Computed values

a bilayer of α-In2Se3 (fourfold side up) on α-In2Se3 (fourfold side down) sliding from AbBcA BaCcB to AbBcA CbAaC stacking, at -2% biaxial strain, sites lettered from the bottom, anions in capitals; r²SCAN+rVV10 (remark: not checked against measurements; a layer's own planes slip at some shifts, so it may keep its form only by symmetry); shear domain-wall energy per unit length in the FK model 0.675 eV/nm; tensile domain-wall energy per unit length in the FK model 1.268 eV/nm; Frenkel–Kontorova soliton width for a tensile wall 7.03 nm
parallel H-MoTe2 homobilayer along the lateral displacement pathway from AbA BcB to AbA CaC, 4 GPa out-of-plane compression, bottom-to-top site notation, anions capitalized; r²SCAN+rVV10 (remark: not checked against measurements); shear domain-wall energy per unit length in the FK model 1.392 eV/nm; tensile domain-wall energy per unit length in the FK model 2.241 eV/nm; Frenkel–Kontorova soliton width for a tensile wall 3.49 nm
parallel MoSe2 bilayer whose stacking order changes from AbA BcB to AbA CaC as one layer slides over the other, 1 GPa out-of-plane compression, bottom-to-top site notation, anions capitalized; r²SCAN+rVV10 (remark: not checked against measurements); shear domain-wall energy per unit length in the FK model 1.030 eV/nm; tensile domain-wall energy per unit length in the FK model 1.662 eV/nm; Frenkel–Kontorova soliton width for a tensile wall 5.51 nm
an antiparallel bilayer of PtSe2 sliding from AbC AcB to AbC BaC stacking, under a vertical pressure of 4 GPa, sites lettered from the bottom, anions in capitals; optB86b-vdW (remark: not checked against measurements; sensitive to the choice of valence shells); shear domain-wall energy per unit length in the FK model 1.354 eV/nm; tensile domain-wall energy per unit length in the FK model 2.258 eV/nm; Frenkel–Kontorova soliton width for a tensile wall 3.02 nm